Within r2SCAN meta-GGA, a (011) slab of Ir4GaGe3 (iridium gallium germanide) (space group #6) (remark: on the GaGe side of (011), with the saddle 0.04 eV below the gas) is found to have a r2SCAN H2O(g) dissociative chemisorption barrier of 0.00 eV.

Within vdW-DF-cx, TiNb2S6 (titanium niobium sulfide) (space group #164) is found to have a density of 4.28 g/cm^3, an energy above the convex hull of competing phases of 14 meV/atom and a N(EF) of 0.63 per eV per atom.

Within the study of doping limits (r2SCAN+rVV10, against HSE06's band edges), Hg5CdTe2S4 (space group C2) is found to have a p-type doping limit relative to the valence band maximum of -0.01 eV and an n-type doping limit (E_CBM − EF) of -0.68 eV.

Ni4Pt (space group I4/m) was studied in r2SCAN meta-GGA, where its net magnetic moment μ equals 0.7 μB per atom.